TS2 (W–O bond cleavage, WO3 model cluster WO2(OH)-OWO2OH, aqueous F⁻ etchant), 1 further explicit water, etchant at 1 mol/L, a path on which the metal first binds the new group; at this point: W-O forms, W-O breaks and H transfer
functional: B3LYP-D4/C-PCM
W–O distance to the leaving group: 2.657 Å
magnitude of the imaginary frequency ν‡: 695 cm⁻¹